Computed values

## the gas-phase dissociative electron attachment e⁻ + NbFCl3 → NbCl3⁻ + F
B2GP-PLYP-D3(BJ)//ωB97X-D3(BJ) results
remark: not checked against measurements
thermochemical threshold energy at 0 K: 3.54 eV